When a surface Al atom (bonded to 6 O; 3.3 Å below the surface's top heavy atom; one of 14 alike) of hydroxylated (0001)-oriented α-Al2O3 slab with 5.1 singly coordinated and 5.1 bridging OH groups per nm² is calculated with HSE06 ΔSCF on r²SCAN+rVV10 geometries (remark: its calibration, in a metal, may not carry over), the Al 2p3/2 BE (vs. E_vac, one-point calibration to experiment) is 79.50 eV.